Calculated properties

* C2H4 adsorbed on dried amorphous SiO2, with strained, exposed Si and 1.4 free OH per nm², coverage 0.69 per nm², intact: r²SCAN+rVV10 (remark: one small patch, and a learned potential made the glass; the surface is metastable, as it has a lower form; at best metastable, as a reacted form is lower in r2SCAN+rVV10) net Bader charge on the adsorbate 0.03 e, vacuum level shift on adsorption -0.06 eV
* MoOCl4 adsorbed on TiN(111) terminated by a complete O layer on the sites of the next N layer, non-dissociative adsorption, θ = 1.08 nm⁻²: r²SCAN+rVV10 (remark: an idealized termination; a bond of the surface opens) net Bader charge on the adsorbate -0.62 e, work function change on adsorption 0.11 eV, magnitude of the adsorbate's Hirshfeld spin moment 0.98 μB
* SiH3SiH2 adsorbed on Si-terminated tetragonal MoSi2(112) precovered with 19.4 Mo per nm², 1.24 nm² cell: rev-vdW-DF2 (remark: a pose with a barely broken bond is lower; an adsorbed state may be short-lived) net Bader charge on the adsorbate -0.89 e, work function change on adsorption 0.37 eV, highest harmonic wavenumber of the adsorbate 2087 cm-1
* atomic H adsorbed on Si-terminated C54-TiSi2(111) precovered with 8.8 Si per nm², 1.36 nm² cell: rev-vdW-DF2 net Bader charge on the adsorbate -0.59 e, work function change on adsorption -0.10 eV, highest harmonic wavenumber of the adsorbate 2063 cm-1
* atomic H adsorbed on Si-terminated TaSi2(10-12): rev-vdW-DF2 net Bader charge on the adsorbate -0.58 e, work function change on adsorption (one adsorbate per 1.53 nm²) -0.07 eV, highest harmonic wavenumber of the adsorbate 1371 cm-1
* Ni(CO)4 on Al/Ni-terminated NiAl(110) with 2.1 preadsorbed C2H5 per nm², cell cross-section 0.94 nm^2: rev-vdW-DF2 (remark: an adsorbed state may be short-lived) net Bader charge on the adsorbate -0.94 e, work function change on adsorption 0.12 eV, highest harmonic wavenumber of the adsorbate 2025 cm-1
* SiMe3Cl adsorbed on bare β-Mo2N(001), non-dissociative adsorption, θ = 0.69 nm⁻²: r²SCAN+rVV10 (remark: the surface is metastable, as it has a lower form; at best metastable, as a reacted form is lower in r2SCAN+rVV10) net Bader charge on the adsorbate -0.05 e, work function change on adsorption -0.77 eV
* CH3CH2C(O)CHCHCHC_ads on ruthenium (0001): rev-vdW-DF2 net Bader charge on the adsorbate -1.06 e, work function change on adsorption (one adsorbate per 1.02 nm²) -0.88 eV, highest harmonic wavenumber of the adsorbate 3053 cm-1
* MoCp(CO)2 adsorbed on Mo(110) precovered with 11.4 O per nm², cell cross-section 1.75 nm^2: rev-vdW-DF2 (remark: the layer has a lower arrangement that the search missed) net Bader charge on the adsorbate -0.89 e, work function change on adsorption -0.71 eV, highest harmonic wavenumber of the adsorbate 3156 cm-1
* SiMe3(NMe2) adsorbed on hydroxylated monoclinic ZrO2(-111), with 4.5 bridging OH per nm², coverage 0.75 per nm², intact: r²SCAN+rVV10 (remark: a bond of the surface opens) net Bader charge on the adsorbate 0.04 e, vacuum level shift on adsorption -0.33 eV
* Mo(CO)6(ads) on bare monoclinic-phase WO3(001), non-dissociative adsorption, θ = 0.92 nm⁻²: r²SCAN+rVV10 net Bader charge on the adsorbate 0.02 e, vacuum level shift on adsorption -0.54 eV
* monomeric trimethylaluminum on bare GaSb(110), non-dissociative adsorption, θ = 0.63 nm⁻²: r²SCAN+rVV10 net Bader charge on the adsorbate 0.17 e, vacuum level shift on adsorption -0.20 eV
* SiMe2(NMe2)2 adsorbed on a free monolayer of h-BN, non-dissociative adsorption, θ = 0.74 nm⁻²: r²SCAN+rVV10 net Bader charge on the adsorbate 0.00 e, vacuum level shift on adsorption -0.10 eV
* Ta(N(CH3)2)2(NH2) adsorbed on N-terminated ε-TaN(10-11): rev-vdW-DF2 net Bader charge on the adsorbate -0.04 e, work function change on adsorption (one adsorbate per 1.12 nm²) -1.18 eV, highest harmonic wavenumber of the adsorbate 3389 cm-1
* Si2H6 on AlN(0001) with 75% of top Al sites capped by NH2 and 25% by NH3, non-dissociative adsorption, θ = 1.00 nm⁻²: r²SCAN+rVV10 (remark: the slab has an unscreened polarization field; some Bader basins are ill defined) net Bader charge on the adsorbate -0.01 e
* SiClN(CH3)2/NbSi2(10-12) (Si-terminated): rev-vdW-DF2 net Bader charge on the adsorbate -0.65 e, work function change on adsorption (one adsorbate per 1.53 nm²) -0.39 eV, highest harmonic wavenumber of the adsorbate 3032 cm-1
* CH3N(CH)CH2CH(CH3)O adsorbed on Ni(111): rev-vdW-DF2 net Bader charge on the adsorbate -0.66 e, work function change on adsorption (one adsorbate per 0.85 nm²) -1.82 eV, highest harmonic wavenumber of the adsorbate 3031 cm-1
* TiI adsorbate on the Si/Ti-terminated Ti5Si3(0001) facet: rev-vdW-DF2 (remark: some starts fell apart, so it may be short-lived) net Bader charge on the adsorbate 0.45 e, work function change on adsorption (one adsorbate per 1.44 nm²) -0.05 eV, highest harmonic wavenumber of the adsorbate 244 cm-1
* SiHCl2 adsorbed on Ni-terminated δ-Ni2Si(100) (axes b < a < c): rev-vdW-DF2 net Bader charge on the adsorbate -0.03 e, work function change on adsorption (one adsorbate per 1.05 nm²) 0.16 eV, highest harmonic wavenumber of the adsorbate 1564 cm-1
* Ru(dmbd)(CO)3 adsorbed on Al-terminated RuAl(100) precovered with 4.3 C2H5 per nm², 1.61 nm² cell, dmbd: 2,3-dimethylbutadiene: rev-vdW-DF2 net Bader charge on the adsorbate -0.04 e, work function change on adsorption -0.29 eV, highest harmonic wavenumber of the adsorbate 3112 cm-1
* AlCl2 adsorbed on Al-terminated θ-CuAl2(001): rev-vdW-DF2 net Bader charge on the adsorbate -0.15 e, work function change on adsorption (one adsorbate per 1.46 nm²) 0.62 eV, highest harmonic wavenumber of the adsorbate 499 cm-1
* AlMe2Cl/Si(110):H with one H on every top Si atom, non-dissociative adsorption, θ = 0.80 nm⁻²: r²SCAN+rVV10 net Bader charge on the adsorbate 0.00 e, vacuum level shift on adsorption 0.35 eV
* WCl5 adsorbed on bare W(110), coverage 0.88 per nm², intact: r²SCAN+rVV10 (remark: at best metastable, as a reacted form is lower in r2SCAN+rVV10) net Bader charge on the adsorbate -1.67 e, work function change on adsorption 0.52 eV, magnitude of the adsorbate's Hirshfeld spin moment 0.75 μB
* NMe2Pr adsorbed on hydroxylated α-Al2O3(0001), with 15.3 bridging OH per nm², coverage 0.73 per nm², intact: r²SCAN+rVV10 net Bader charge on the adsorbate 0.03 e, vacuum level shift on adsorption -0.15 eV